Q: What does r²SCAN give for Ta6Mo5Co [Immm]?
A: The a-axis lattice constant is 4.513 Å, the cell length b is 6.372 Å, the cell length c is 13.54 Å, the theoretical density is 13.85 g/cc, the mean nearest-neighbour (NN) spacing is 2.746 Å and the average bond length from Mo to its 8 closest atoms is 2.764 Å.

Q: What does GGA-PBEsol give for WMoCrC3 [P3m1, No. 156]?
A: The atomic volume is 9.6 Å³/atom.

Task: estimate the TM result for the (001) surface of YHfSb [P4/nmm] (8.1 Å film).
Answer: surface energy per unit area 1.09 J m⁻²

Task: estimate the HSEsol result for CsAlSe2 [C2/c, No. 15].
Answer: calculated VBM–CBM gap 3.60 eV